Calculated properties

a-HfO2 slab with 6.7 surface OH per nm², reaction HfCl4 → HfCl3* + Cl* at a full inhibitor layer of methanethiol (bound by MeSH + OH* → CH3S* + H2O; 3.3 per nm²), 1.19 nm² cell, gas at 10 Pa by transition-state theory on optB88-vdW//r²SCAN+rVV10 (remark: not checked against measurements; from a constrained structure, not a true saddle; one patch of a glass that a learned potential made; the constraint may raise the top; with estimated vibrations) → log10 of the rate constant of the reaction from the adsorbed state in s⁻¹ (250 °C) 2.9